Computed values

| formula | symmetry | case | theory | result |
|---|---|---|---|---|
| Ba2Ni2In | R-3m | at 2 GPa | DFT (PBEsol) | unit-cell edge length a 4.356 Å; c-axis lattice parameter 26.64 Å; mass per unit volume 5.767 g/cm3; average nearest-neighbor distance 2.687 Å; minimum first-shell distance around Ni 2.550 Å; first-shell Ni bond distance (max.) 2.894 Å |
| YSc₂InN₄ | P4/mmm, no. 123 | - | MACE-MPA-0 (machine-learned potential) | G_H 134.7 GPa; Hill-averaged Young's modulus 323.1 GPa; C11 340.9 GPa; C12 93.03 GPa; C13 97.14 GPa; C33 354.8 GPa |